Calculated properties

diamond cubic Si (No. 227), pair made of Se at a substitutional site and Se at a substitutional site, charge +1, spin 1/2, about D3d symmetry, nucleus: Si with 4 Si at 2.35 to 2.36 Å, 5.86 Å from the atom with the most spin, mean of 12 alike by DD-PBE0 on HSE06 geometries (remark: probably depends on the cell's size; sensitive to the k-mesh; the isotropic part lacks core polarization) => isotropic hyperfine constant a(²⁹Si) -9.93 MHz, ²⁹Si dipolar hyperfine coupling T (A∥ = a_iso + 2T) -0.36 MHz